DFT results

Formula	Case	Method	Remark	Result
NO_ads → N_ads + O_ads on RhAl(110), Al/Rh-terminated	-	harmonic transition-state theory on rev-vdW-DF2	this method missed its lab check on barriers	log10 of the forward rate constant in s⁻¹ at 200 °C 7.8; log10 of the forward rate constant in s⁻¹ at 300 °C 8.5; log10 of the forward rate constant in s⁻¹ at 400 °C 9.1; log10 of the reverse rate constant in s⁻¹ at 300 °C, per site at unit coverages -9.9
the reaction NH2NH* → NH2N* + H* on Cu(111)	-	harmonic transition-state theory on optB88-vdW//rev-vdW-DF2	the same calculation in rev-vdW-DF2 missed its lab check on barriers	log10 of the forward rate constant in s⁻¹ at 200 °C 0.0; log10 of the forward rate constant in s⁻¹ at 300 °C 2.6; log10 of the forward rate constant in s⁻¹ at 400 °C 4.4; log10 of the reverse rate constant in s⁻¹ at 300 °C, per site at unit coverages 5.6
*HCOOH → *CHOH + *O on CO*-precovered Rh(111), 9.9 CO* nm⁻²	1.01 nm² cell	harmonic transition-state theory on RPBE//rev-vdW-DF2	the barrier may be too high, as the path starts above the reactants' lowest state; the reactant is unbound in this method, so this means little	log10 of the forward rate constant in s⁻¹ at 200 °C -13.2; log10 of the forward rate constant in s⁻¹ at 300 °C -8.8; log10 of the forward rate constant in s⁻¹ at 400 °C -5.8
*N2H4 → *NH2NH + *H on CH2CHCH2*-precovered Mo(110), 2.7 CH2CHCH2* nm⁻²	1.12 nm² cell	harmonic transition-state theory on RPBE//rev-vdW-DF2	-	log10 of the forward rate constant in s⁻¹ at 200 °C 8.9; log10 of the forward rate constant in s⁻¹ at 300 °C 9.7; log10 of the forward rate constant in s⁻¹ at 400 °C 10.2; log10 of the reverse rate constant in s⁻¹ at 300 °C, per site at unit coverages -2.1
dissociation of adsorbed HCOO into adsorbed HCO and O on Ni(111)	-	harmonic transition-state theory on RPBE//rev-vdW-DF2	-	log10 of the forward rate constant in s⁻¹ at 200 °C -1.3; log10 of the forward rate constant in s⁻¹ at 300 °C 1.1; log10 of the forward rate constant in s⁻¹ at 400 °C 2.7; log10 of the reverse rate constant in s⁻¹ at 300 °C, per site at unit coverages 5.9
the reaction MoI4* + SiH3* → MoI3* + SiH3I* on Si-terminated Mo3Si(110)	-	harmonic transition-state theory on rev-vdW-DF2	this method missed its lab check on barriers; a lower minimum lies just before the saddle; only an estimate, as no saddle converged	common logarithm of the rate constant of the forward reaction in s⁻¹ per site, at 200 °C and unit coverages 1.4; common logarithm of the rate constant of the forward reaction in s⁻¹ per site, at 300 °C and unit coverages 3.5; common logarithm of the rate constant of the forward reaction in s⁻¹ per site, at 400 °C and unit coverages 4.9
surface dissociation step Ti(NH)I2* + * → TiNI2* + H* on N/Ti-terminated TiN(100)	-	harmonic transition-state theory on r2SCAN+rVV10//rev-vdW-DF2	the same calculation in rev-vdW-DF2 missed its lab check on barriers	log10 of the forward rate constant in s⁻¹ at 200 °C 0.2; log10 of the forward rate constant in s⁻¹ at 300 °C 2.3; log10 of the forward rate constant in s⁻¹ at 400 °C 3.8; log10 of the reverse rate constant in s⁻¹ at 300 °C, per site at unit coverages 7.0
the reaction Ni(iPr-amd)2* → Ni(iPr-amd)* + iPr-amd* on Ni-terminated δ-Ni2Si(100) (axes b < a < c)	iPr-amd: N,N'-diisopropylacetamidinate	harmonic transition-state theory on RPBE//rev-vdW-DF2	DFT didn't follow the whole path; the reactant is unbound in this method, so this means little	log10 of the forward rate constant in s⁻¹ at 200 °C 9.9; log10 of the forward rate constant in s⁻¹ at 300 °C 10.5; log10 of the forward rate constant in s⁻¹ at 400 °C 11.0
decomposition of adsorbed SiBr3N(CH3)2 to adsorbed SiBr2N(CH3)2 and adsorbed Br on silicon-terminated TiSi(210) (indexed with b < c < a)	-	harmonic transition-state theory on rev-vdW-DF2	this method missed its lab check on barriers; the saddle is mainly another motion than the bond's breaking	log10 of the forward rate constant in s⁻¹ at 200 °C 8.4; log10 of the forward rate constant in s⁻¹ at 300 °C 8.9; log10 of the forward rate constant in s⁻¹ at 400 °C 9.2; log10 of the reverse rate constant in s⁻¹ at 300 °C, per site at unit coverages -6.7; log10 of the probability of reaction per surface impingement from the gas at 300 °C -0.6
reaction AlH(iPr-amd)* → Al(iPr-amd)* + H* on Al/Ni-terminated NiAl(110)	iPr-amd: N,N'-diisopropylacetamidinate	harmonic transition-state theory on RPBE//rev-vdW-DF2	-	log10 of the forward rate constant in s⁻¹ at 200 °C 12.1; log10 of the forward rate constant in s⁻¹ at 300 °C 12.3; log10 of the forward rate constant in s⁻¹ at 400 °C 12.4; log10 of the reverse rate constant in s⁻¹ at 300 °C, per site at unit coverages 11.3
splitting of SiH3CH2CHCH2* into CH2CHCH2* + SiH3* on the mixed nickel/silicon-terminated NiSi(111) surface	-	harmonic transition-state theory on RPBE//rev-vdW-DF2	a much lower path may exist	log10 of the forward rate constant in s⁻¹ at 200 °C -2.5; log10 of the forward rate constant in s⁻¹ at 300 °C 0.4; log10 of the forward rate constant in s⁻¹ at 400 °C 2.3; log10 of the reverse rate constant in s⁻¹ at 300 °C, per site at unit coverages -7.7; log10 of the probability of reaction per surface impingement from the gas at 300 °C -12.2
CH3C(C)C* dissociation into CH3CC* and C* on Ru(0001)	-	harmonic transition-state theory on rev-vdW-DF2	this method missed its lab check on barriers	log10 of the forward rate constant in s⁻¹ at 200 °C 5.0; log10 of the forward rate constant in s⁻¹ at 300 °C 6.5; log10 of the forward rate constant in s⁻¹ at 400 °C 7.6; log10 of the reverse rate constant in s⁻¹ at 300 °C, per site at unit coverages 3.4
dissociation of adsorbed SiCl3I into adsorbed SiCl2I and adsorbed Cl on the Ru/Si-terminated (110) surface of CsCl-type RuSi	-	harmonic transition-state theory on RPBE//rev-vdW-DF2	only an estimate, as no saddle converged; the reactant is unbound in this method, so this means little	log10 of the forward rate constant in s⁻¹ at 200 °C 6.8; log10 of the forward rate constant in s⁻¹ at 300 °C 7.9; log10 of the forward rate constant in s⁻¹ at 400 °C 8.6
surface dissociation step CH3C(CH2)NCCH* + * → CH3C(CH)NCCH* + H* on Co/Si-terminated CoSi(100)	-	harmonic transition-state theory on rev-vdW-DF2	this method missed its lab check on barriers	log10 of the forward rate constant in s⁻¹ at 200 °C 6.9; log10 of the forward rate constant in s⁻¹ at 300 °C 8.0; log10 of the forward rate constant in s⁻¹ at 400 °C 8.8; log10 of the reverse rate constant in s⁻¹ at 300 °C, per site at unit coverages 8.2
the reaction TiCl2* + H* → TiCl* + HCl* on Si/Ti-terminated C54-TiSi2(131) (axes a < b < c)	-	harmonic transition-state theory on optB88-vdW//rev-vdW-DF2	the same calculation in rev-vdW-DF2 missed its lab check on barriers; freeing the products takes more than this barrier; the saddle is mainly another motion than the bond's breaking; a reactant or product has no intact minimum	common logarithm of the rate constant of the forward reaction in s⁻¹ per site, at 200 °C and unit coverages -17.9; common logarithm of the rate constant of the forward reaction in s⁻¹ per site, at 300 °C and unit coverages -12.3; common logarithm of the rate constant of the forward reaction in s⁻¹ per site, at 400 °C and unit coverages -8.3
W–C2H4 bond cleavage in adsorbed W(C2H4), giving W* + C2H4*, on W(110)	-	harmonic transition-state theory on r2SCAN+rVV10//rev-vdW-DF2	the same calculation in rev-vdW-DF2 missed its lab check on barriers	log10 of the forward rate constant in s⁻¹ at 200 °C 8.2; log10 of the forward rate constant in s⁻¹ at 300 °C 9.1; log10 of the forward rate constant in s⁻¹ at 400 °C 9.7; log10 of the reverse rate constant in s⁻¹ at 300 °C, per site at unit coverages 7.1
the reaction SiFN(CH3)2* → SiN(CH3)2* + F* on Si-terminated NiSi2(111)	-	harmonic transition-state theory on RPBE//rev-vdW-DF2	-	log10 of the forward rate constant in s⁻¹ at 200 °C 7.9; log10 of the forward rate constant in s⁻¹ at 300 °C 9.1; log10 of the forward rate constant in s⁻¹ at 400 °C 9.9; log10 of the reverse rate constant in s⁻¹ at 300 °C, per site at unit coverages 7.0
BBB* dissociation to B2* + B* on Si-terminated RhSi(011), a MnP-type structure indexed with b < a < c	-	harmonic transition-state theory on rev-vdW-DF2	this method missed its lab check on barriers	log10 of the forward rate constant in s⁻¹ at 200 °C 2.9; log10 of the forward rate constant in s⁻¹ at 300 °C 4.6; log10 of the forward rate constant in s⁻¹ at 400 °C 5.8; log10 of the reverse rate constant in s⁻¹ at 300 °C, per site at unit coverages 11.2
reaction Nb(N(CH3)2)2* → Nb(CH3NCH2)(N(CH3)2)* + H* on Si-terminated NbSi2(10-12)	-	harmonic transition-state theory on optB88-vdW//rev-vdW-DF2	the same calculation in rev-vdW-DF2 missed its lab check on barriers	log10 of the forward rate constant in s⁻¹ at 200 °C 2.3; log10 of the forward rate constant in s⁻¹ at 300 °C 4.4; log10 of the forward rate constant in s⁻¹ at 400 °C 5.8; log10 of the reverse rate constant in s⁻¹ at 300 °C, per site at unit coverages 3.1
dissociation of adsorbed Cp into cyclo[CCHCHCHCH]* and H* on the Al/Sc-terminated Al3Sc(111) surface	-	harmonic transition-state theory on RPBE//rev-vdW-DF2	-	log10 of the forward rate constant in s⁻¹ at 200 °C -4.0; log10 of the forward rate constant in s⁻¹ at 300 °C -1.0; log10 of the forward rate constant in s⁻¹ at 400 °C 1.0; log10 of the reverse rate constant in s⁻¹ at 300 °C, per site at unit coverages 1.2
dissociation of adsorbed AlH(CH3)Cl into adsorbed AlH(CH3) and an adsorbed Cl atom on Al-terminated γ-TiAl(110)	-	harmonic transition-state theory on rev-vdW-DF2	this method missed its lab check on barriers	log10 of the forward rate constant in s⁻¹ at 200 °C 10.5; log10 of the forward rate constant in s⁻¹ at 300 °C 10.9; log10 of the forward rate constant in s⁻¹ at 400 °C 11.2; log10 of the reverse rate constant in s⁻¹ at 300 °C, per site at unit coverages 12.1; log10 of the probability of reaction per surface impingement from the gas at 300 °C 0.0
elementary step HCpEt* → CpEt* + H* on the (211) surface of iridium	EtCpH: 1-ethylcyclopentadiene	harmonic transition-state theory on RPBE//rev-vdW-DF2	-	log10 of the forward rate constant in s⁻¹ at 200 °C 5.5; log10 of the forward rate constant in s⁻¹ at 300 °C 6.9; log10 of the forward rate constant in s⁻¹ at 400 °C 7.8; log10 of the reverse rate constant in s⁻¹ at 300 °C, per site at unit coverages 3.9; log10 of the probability of reaction per surface impingement from the gas at 300 °C 0.0
decomposition of SiCl2I2* into SiCl2I* and I* over the Mo/Si-terminated (110) facet of MoSi2 in its tetragonal phase	-	harmonic transition-state theory on optB88-vdW//rev-vdW-DF2	the same calculation in rev-vdW-DF2 missed its lab check on barriers; the barrier may be too low, as DFT didn't follow the whole path	log10 of the forward rate constant in s⁻¹ at 200 °C 9.5; log10 of the forward rate constant in s⁻¹ at 300 °C 10.0; log10 of the forward rate constant in s⁻¹ at 400 °C 10.4; log10 of the reverse rate constant in s⁻¹ at 300 °C, per site at unit coverages 4.7; log10 of the probability of reaction per surface impingement from the gas at 300 °C 0.0
CH3O(ads) → HCHO(ads) + H(ads) on Al-terminated θ-phase CuAl2(001)	-	harmonic transition-state theory on optB88-vdW//rev-vdW-DF2	the same calculation in rev-vdW-DF2 missed its lab check on barriers	log10 of the forward rate constant in s⁻¹ at 200 °C -4.2; log10 of the forward rate constant in s⁻¹ at 300 °C -1.4; log10 of the forward rate constant in s⁻¹ at 400 °C 0.5; log10 of the reverse rate constant in s⁻¹ at 300 °C, per site at unit coverages -0.7
surface dissociation step HCN* + * → CN* + H* on Al/Ir-terminated IrAl(110)	-	harmonic transition-state theory on optB88-vdW//rev-vdW-DF2	the same calculation in rev-vdW-DF2 missed its lab check on barriers	log10 of the forward rate constant in s⁻¹ at 200 °C 5.8; log10 of the forward rate constant in s⁻¹ at 300 °C 7.2; log10 of the forward rate constant in s⁻¹ at 400 °C 8.1; log10 of the reverse rate constant in s⁻¹ at 300 °C, per site at unit coverages 0.8; log10 of the probability of reaction per surface impingement from the gas at 300 °C -0.6